DFT results

| compound | case | theory | remark | result |
|---|---|---|---|---|
| cadmium(II) telluride (CdTe) | bromine-for-tellurium substitution next to a cadmium-site vacancy, charge -1, atom: Cd with 3 Te at 2.82 Å and 1 Br at 2.84 Å, 2.8 Å from the defect | r²SCAN ΔSCF | such values missed their lab check, which had only other elements | Cd 3d BE shift vs. pristine crystal 0.05 eV; Cd 3d BE shift due to initial-state effects, relative to the perfect lattice -0.05 eV; final-state contribution to the Cd 3d core-level shift relative to the perfect crystal 0.10 eV |
| indium monophosphide (InP) | cadmium-for-indium substitution next to a nitrogen-for-phosphorus substitution, charge -1, atom: Cd with 1 N at 2.30 Å and 3 P at 2.59 Å, part of the defect | r²SCAN ΔSCF | such values missed their lab check, which had only other elements; one k-point can split like atoms by about 0.3 eV | ΔEB(Cd 3d) relative to Cd_In (q = -1) 0.08 eV; initial-state term of ΔEB(Cd 3d) (reference: Cd on the In site, defect charge -1) -0.06 eV; final-state contribution to the Cd 3d core-level shift relative to Cd on the In site in charge state -1 0.14 eV |